First-principles data

compound, case, method, Hirshfeld charge on the Co atom [e], "Hirshfeld charge on each N,N'-diisopropylacetamidinato ligand [e]", Hirshfeld spin population on the Co atom, "Hirshfeld spin population on each N,N'-diisopropylacetamidinato ligand"
gaseous Co(iPr-amd)2, "name: bis(N,N'-diisopropylacetamidinato)cobalt", ωB97X-D3(BJ), 0.34, -0.17, 2.67, 0.17